We ran rev-vdW-DF2 on CH2CCCHCHCH(ads) → CH2CCCHCHC(ads) + H(ads) on the Rh(211) surface and found that its breaking C-H bond distance at the TS is 1.55 Å, its ν‡ (magnitude of the imaginary frequency, fixed slab) is 766 cm⁻¹, its net Bader charge of the adsorbate at the transition state is -0.72 e and its zero-point vibrational energy correction to the forward reaction barrier is -0.15 eV.
We ran rev-vdW-DF2 on CH3CH2OH(ads) → CH3CHOH(ads) + H(ads) on the Co(0001) surface and found that its breaking C-H bond distance at the TS is 1.55 Å, its ν‡ (magnitude of the imaginary frequency, fixed slab) is 887 cm⁻¹, its net Bader charge of the adsorbate at the transition state is -0.18 e and its zero-point vibrational energy correction to the forward reaction barrier is -0.17 eV.
We ran rev-vdW-DF2 on CH3C(CH2)C(CH2)(CH3)O(ads) → CH3C(CH)C(CH2)(CH3)O(ads) + H(ads) on the Ru(0001) surface and found that its breaking C-H bond distance at the TS is 1.62 Å, its ν‡ (magnitude of the imaginary frequency, fixed slab) is 826 cm⁻¹, its net Bader charge of the adsorbate at the transition state is -0.97 e and its zero-point vibrational energy correction to the forward reaction barrier is -0.15 eV.
When the surface step C2H5* + O* → C2H4* + OH* on the (110) face of molybdenum is calculated with rev-vdW-DF2, the breaking C-H bond distance at the TS is 1.67 Å, the forming H-O bond distance at the TS is 1.18 Å, the ν‡ (magnitude of the imaginary frequency, fixed slab) is 1129 cm⁻¹, the net Bader charge of the adsorbate at the transition state is -1.43 e and the zero-point vibrational energy correction to the forward reaction barrier is -0.16 eV.
When the reaction cyclo[CH2CH2CH2CHCH]* → cyclo[CH2CH2CHCHCH]* + H* on Si-terminated NiSi2(111) is calculated with rev-vdW-DF2, the breaking C-H bond distance at the TS is 1.37 Å, the ν‡ (magnitude of the imaginary frequency, fixed slab) is 779 cm⁻¹, the net Bader charge of the adsorbate at the transition state is -0.51 e and the zero-point vibrational energy correction to the forward reaction barrier is -0.19 eV.
When the reaction CH3C(O)CHC(O)CHO* → CH3C(O)CHC(O)CO* + H* on Cu(111) is calculated with rev-vdW-DF2, the breaking C-H bond distance at the TS is 1.68 Å, the ν‡ (magnitude of the imaginary frequency, fixed slab) is 637 cm⁻¹, the net Bader charge of the adsorbate at the transition state is -0.92 e and the zero-point vibrational energy correction to the forward reaction barrier is -0.17 eV.
We ran rev-vdW-DF2 on CHCHCC(C)O(ads) → CCHCC(C)O(ads) + H(ads) on the Ir(211) surface and found that its breaking C-H bond distance at the TS is 1.51 Å, its ν‡ (magnitude of the imaginary frequency, fixed slab) is 862 cm⁻¹, its net Bader charge of the adsorbate at the transition state is -0.84 e and its zero-point vibrational energy correction to the forward reaction barrier is -0.14 eV.
We ran rev-vdW-DF2 on the reaction Ni(Cp)* → Ni(cyclo[CCHCHCHCH])* + H* on Ni(111) (remark: the barrier may be too low, as DFT didn't follow the whole path) and found that its breaking C-H bond distance at the TS is 1.77 Å, its ν‡ (magnitude of the imaginary frequency, fixed slab) is 540 cm⁻¹, its net Bader charge of the adsorbate at the transition state is -0.28 e and its zero-point vibrational energy correction to the forward reaction barrier is -0.21 eV.
When dissociation of adsorbed CH3N(CH3)CH2CHNCH3 into CH3N(CH3)CH2CNCH3* and H* on Si-terminated CoSi2(111) is calculated with rev-vdW-DF2, the breaking C-H bond distance at the TS is 1.57 Å, the ν‡ (magnitude of the imaginary frequency, fixed slab) is 803 cm⁻¹, the net Bader charge of the adsorbate at the transition state is -1.21 e and the zero-point vibrational energy correction to the forward reaction barrier is -0.13 eV.
When the dissociation of adsorbed Rh(C2H5)Cl2 into adsorbed Rh(C2H4)Cl2 and H on the Al/Rh-terminated RhAl(110) surface is calculated with rev-vdW-DF2, the breaking C-H bond distance at the TS is 1.69 Å, the ν‡ (magnitude of the imaginary frequency, fixed slab) is 640 cm⁻¹, the net Bader charge of the adsorbate at the transition state is -1.47 e and the zero-point vibrational energy correction to the forward reaction barrier is -0.21 eV.
We ran rev-vdW-DF2 on CH3OH(ads) → CH2OH(ads) + H(ads) on the Pt(111) surface and found that its breaking C-H bond distance at the TS is 1.53 Å, its ν‡ (magnitude of the imaginary frequency, fixed slab) is 801 cm⁻¹, its net Bader charge of the adsorbate at the transition state is 0.26 e and its zero-point vibrational energy correction to the forward reaction barrier is -0.16 eV.
When the reaction Ti(N(CH3)2)3(Cp)* → Ti(cyclo[CCHCHCHCH])(N(CH3)2)3* + H* on Al-terminated γ-TiAl(110) is calculated with rev-vdW-DF2, the breaking C-H bond distance at the TS is 1.43 Å, the ν‡ (magnitude of the imaginary frequency, fixed slab) is 790 cm⁻¹, the net Bader charge of the adsorbate at the transition state is -1.65 e and the zero-point vibrational energy correction to the forward reaction barrier is -0.20 eV.
When the dissociation of adsorbed CCHCHCHC into adsorbed CCHCHCC and H on the Al/Ir-terminated IrAl(110) surface is calculated with rev-vdW-DF2, the breaking C-H bond distance at the TS is 1.36 Å, the ν‡ (magnitude of the imaginary frequency, fixed slab) is 676 cm⁻¹, the net Bader charge of the adsorbate at the transition state is -1.51 e and the zero-point vibrational energy correction to the forward reaction barrier is -0.17 eV.
We ran rev-vdW-DF2 on CCHCHC(ads) → CCHCC(ads) + H(ads) on the W(110) surface and found that its breaking C-H bond distance at the TS is 1.41 Å, its ν‡ (magnitude of the imaginary frequency, fixed slab) is 696 cm⁻¹, its net Bader charge of the adsorbate at the transition state is -2.17 e and its zero-point vibrational energy correction to the forward reaction barrier is -0.14 eV.
We ran rev-vdW-DF2 on dissociation of adsorbed HCN into CN* and H* on Si-terminated Mo5Si3(110) (remark: a much lower path may exist) and found that its breaking C-H bond distance at the TS is 1.39 Å, its ν‡ (magnitude of the imaginary frequency, fixed slab) is 512 cm⁻¹, its net Bader charge of the adsorbate at the transition state is -0.78 e and its zero-point vibrational energy correction to the forward reaction barrier is -0.13 eV.
When C2H6* → C2H5* + H* on the Al-terminated θ-CuAl2(001) surface is calculated with rev-vdW-DF2, the breaking C-H bond distance at the TS is 1.50 Å, the ν‡ (magnitude of the imaginary frequency, fixed slab) is 1331 cm⁻¹, the net Bader charge of the adsorbate at the transition state is -0.86 e and the zero-point vibrational energy correction to the forward reaction barrier is -0.16 eV.
When the dissociation of adsorbed CH3NC(CH3)NCH into adsorbed CH3NC(CH3)NC and H on the Co/Si-terminated CoSi(100) surface is calculated with rev-vdW-DF2 (remark: the saddle has no imaginary mode on a rigid slab; a much lower path may exist), the breaking C-H bond distance at the TS is 1.33 Å, the net Bader charge of the adsorbate at the transition state is -0.88 e and the zero-point vibrational energy correction to the forward reaction barrier is -0.11 eV.
We ran rev-vdW-DF2 on the MoSi2(110) surface step CH2NH(a) → CHNH(a) + H(a) (tetragonal phase, Mo/Si-terminated) and found that its breaking C-H bond distance at the TS is 1.82 Å, its ν‡ (magnitude of the imaginary frequency, fixed slab) is 704 cm⁻¹, its net Bader charge of the adsorbate at the transition state is -1.69 e and its zero-point vibrational energy correction to the forward reaction barrier is -0.15 eV.
We ran rev-vdW-DF2 on HCN* → CN* + H* on the Si-terminated tetragonal WSi2(112) surface and found that its breaking C-H bond distance at the TS is 1.55 Å, its ν‡ (magnitude of the imaginary frequency, fixed slab) is 1219 cm⁻¹, its net Bader charge of the adsorbate at the transition state is -1.35 e and its zero-point vibrational energy correction to the forward reaction barrier is -0.17 eV.
When the reaction CHNH2* → CNH2* + H* on Al-terminated RuAl(100) is calculated with rev-vdW-DF2, the breaking C-H bond distance at the TS is 1.92 Å, the ν‡ (magnitude of the imaginary frequency, fixed slab) is 608 cm⁻¹, the net Bader charge of the adsorbate at the transition state is -1.81 e and the zero-point vibrational energy correction to the forward reaction barrier is -0.15 eV.
When the reaction CH3CH(CH3)N* → CH3C(CH3)N* + H* on Ni/Si-terminated NiSi(111) is calculated with rev-vdW-DF2, the breaking C-H bond distance at the TS is 1.50 Å, the ν‡ (magnitude of the imaginary frequency, fixed slab) is 694 cm⁻¹, the net Bader charge of the adsorbate at the transition state is -1.47 e and the zero-point vibrational energy correction to the forward reaction barrier is -0.16 eV.
We ran rev-vdW-DF2 on dissociation of adsorbed CH2NH2 into CHNH2* and H* on Si-terminated Mo3Si(110) and found that its breaking C-H bond distance at the TS is 1.73 Å, its ν‡ (magnitude of the imaginary frequency, fixed slab) is 699 cm⁻¹, its net Bader charge of the adsorbate at the transition state is -0.98 e and its zero-point vibrational energy correction to the forward reaction barrier is -0.16 eV.
When CH3CH2NHCH3* -> CH3CHNHCH3* + H* on δ-Ni2Si(100) with Ni termination, in the b < a < c setting is calculated with rev-vdW-DF2, the breaking C-H bond distance at the TS is 1.53 Å, the ν‡ (magnitude of the imaginary frequency, fixed slab) is 565 cm⁻¹, the net Bader charge of the adsorbate at the transition state is 0.15 e and the zero-point vibrational energy correction to the forward reaction barrier is -0.17 eV.
We ran rev-vdW-DF2 on the reaction CH2C* → CHC* + H* on Si-terminated HfSi(210) (axes b < c < a) and found that its breaking C-H bond distance at the TS is 1.67 Å, its ν‡ (magnitude of the imaginary frequency, fixed slab) is 927 cm⁻¹, its net Bader charge of the adsorbate at the transition state is -1.82 e and its zero-point vibrational energy correction to the forward reaction barrier is -0.17 eV.
We ran rev-vdW-DF2 on CH3OH* dissociation to CH2OH* + H* over the Ru/Si-terminated CsCl-type RuSi(110) slab and found that its breaking C-H bond distance at the TS is 1.74 Å, its ν‡ (magnitude of the imaginary frequency, fixed slab) is 591 cm⁻¹, its net Bader charge of the adsorbate at the transition state is -0.10 e and its zero-point vibrational energy correction to the forward reaction barrier is -0.16 eV.
When the dissociation of adsorbed CH3N(CH3)CH2CN(CH2)CH3 into adsorbed CH3N(CH3)CH2CN(CH)CH3 and H on the Al/Co-terminated CoAl(110) surface is calculated with rev-vdW-DF2, the breaking C-H bond distance at the TS is 1.59 Å, the ν‡ (magnitude of the imaginary frequency, fixed slab) is 769 cm⁻¹, the net Bader charge of the adsorbate at the transition state is -0.97 e and the zero-point vibrational energy correction to the forward reaction barrier is -0.14 eV.